formula  symmetry  theory  bulk modulus B$_0$ [GPa]
tetragonal CeAl$_4$  I4/mmm, tetragonal  GGA-PBEsol  77